r2SCAN+rVV10 with HSE06 band edges run on Cm B4C(010) on P2/c YTaO4(010) finished: valence-band offset (B4C minus YTaO4) = 2.43 eV, conduction-band offset (B4C minus YTaO4) = 0.583 eV
r²SCAN run on amorphous La0.6Ca0.4O1.3 on 4H-SiC (remark: a learned potential made the glass) finished: insulator mass density ρ = 4.75 g/cm3, ε_inf (insulator) = 3.70
r2SCAN+rVV10 with HSE06 band edges run on Pmc21 ScAlN2(010) [wurtzite (10-10)] on Pna21 MgSiN2(100) finished: valence-band offset (ScAlN2 minus MgSiN2) = -0.0335 eV, conduction-band offset (ScAlN2 minus MgSiN2) = -1.41 eV
r2SCAN+rVV10 run on P63/mmc Er(0001) on P63/m Ba4Ta2O9(0001) finished: minimum interfacial distance = 2.19 angstrom
r2SCAN+rVV10 run on BaZnOS(010)/tetragonal BaTiO3(100) stack finished: work of separation W_sep = 0.634 J/m², minimum interfacial distance = 2.58 angstrom, interface dipole (ID) = -0.397 eV
r2SCAN+rVV10 run on Ag(001) on BeAl2O4(101) (olivine structure) (remark: this method failed a lab check: a work of adhesion's change between two substrates) finished: work of separation W_sep = 0.830 J/m², adhesion work (no more than twice the surface energy of the metal) = 0.827 J/m², Young's contact angle = 111 °
r2SCAN+rVV10 with HSE06 band edges run on Cr(110) on top of ZnSe(110) (remark: this method failed a lab check: a barrier's change between two metals on one substrate) finished: n-type Schottky barrier = -0.0162 eV, p-type Schottky barrier = 2.36 eV [experiment: Cr on ZnSe: Schottky barrier for electrons 1.26 eV (Cr/Au contact, vapour-phase-grown ZnSe)]
r2SCAN+rVV10 run on Ti2AlN(0001)/hexagonal C(0001) stack finished: work of separation W_sep = 2.33 J/m², minimum interfacial distance = 2.16 angstrom, Φ(Ti2AlN) − Φ(C) = 0.541 eV
r2SCAN+rVV10 run on Cd(0001)/corundum-type Al2O3(0001) stack finished: interlayer distance at the interface = 2.28 angstrom
HSE06 with spin–orbit coupling run on GaAsSb (Sb fraction 0.1875)–GaAs heterointerface on a (110) GaAs substrate finished: conduction-band offset (GaAs minus GaAs0.8125Sb0.1875) = -0.0530 eV, valence-band offset (GaAs0.8125Sb0.1875 minus GaAs) = 0.316 eV, calculated band gap Eg of GaAs0.8125Sb0.1875 = 1.04 eV, calculated band gap Eg of GaAs = 1.30 eV
r2SCAN+rVV10 run on Immm Li2PdO2(001) on R-3m Bi2GeTe4(0001) finished: work of separation W_sep = 0.341 J/m², minimum interfacial distance = 2.92 angstrom, interface dipole (ID) = -0.369 eV
r2SCAN+rVV10 run on WSi2(110)/ZnTiO3(0001) stack finished: minimum interfacial distance = 2.41 angstrom, interface dipole (ID) = 0.158 eV
r2SCAN+rVV10 with HSE06 band edges run on PrB6(111) on top of La2O2S(0001) (remark: this method failed a lab check: a barrier's change between two metals on one substrate; 4f levels left out) finished: n-type Schottky barrier = 1.20 eV, p-type Schottky barrier = 2.88 eV
r2SCAN+rVV10 run on P63/mmc AuSn(10-11) on P63/mmc Ru(10-10), fit 2 finished: work of separation W_sep = 3.17 J/m², minimum interfacial distance = 2.54 angstrom, Φ(AuSn) − Φ(Ru) = -0.468 eV
r2SCAN+rVV10 with HSE06 band edges run on vertical WSSe/WSi2N4 heterostructure of monolayers finished: conduction-band offset (WSSe minus WSi2N4) = -0.328 eV
HSE06 with spin–orbit coupling run on Ge0.875Sn0.125/Si0.15625Ge0.84375 on Si0.5Ge0.5(001) finished: conduction-band offset (Si0.15625Ge0.84375 minus Ge0.875Sn0.125) = 0.0800 eV, valence-band offset (Ge0.875Sn0.125 minus Si0.15625Ge0.84375) = 0.420 eV, calculated band gap Eg of Si0.15625Ge0.84375 = 0.794 eV
r2SCAN+rVV10 run on BaI2(100)/TiP2S6(100) stack finished: work of separation W_sep = 0.220 J/m², minimum interfacial distance = 2.90 angstrom, interface dipole (ID) = -0.128 eV
r2SCAN+rVV10 run on P6/mmm VB2(10-11) on R-3 CaPdF6(01-12) (remark: this method failed a lab check: work of separation) finished: work of separation W_sep = 2.31 J/m²
r2SCAN+rVV10, without spin-orbit coupling, averaged at 300 K, over all directions run on AlGeTe3 (R-3) finished: avg. mh* = 0.45 m_e
r2SCAN+rVV10 run on RbCl(100)/TaON(11-1) stack finished: work of separation W_sep = 0.397 J/m², minimum interfacial distance = 2.72 angstrom, interface dipole (ID) = -1.50 eV
r2SCAN+rVV10 with HSE06 band edges run on YOF(0001) covered by PbS(111) finished: valence-band offset (PbS minus YOF) = 3.50 eV, conduction-band offset (PbS minus YOF) = -2.71 eV
r2SCAN+rVV10 run on ZrSi2(010)/BaHI(001) stack (remark: this method failed a lab check: work of separation) finished: work of separation W_sep = 0.470 J/m²
r2SCAN+rVV10 with HSE06 band edges run on CeO2(110) covered by LaFeO3(100) finished: valence-band offset (LaFeO3 minus CeO2) = 0.411 eV, conduction-band offset (LaFeO3 minus CeO2) = 0.592 eV
r2SCAN with HSE06 band edges run on RhSi/CdTe(001) interface (remark: this method failed a lab check: a barrier's change between two contacts on one III–V crystal; this method failed a lab check: a barrier's change between two nitrides or other such compounds on Si or Ge) finished: n-type Schottky barrier = 0.253 eV, p-type Schottky barrier = 0.990 eV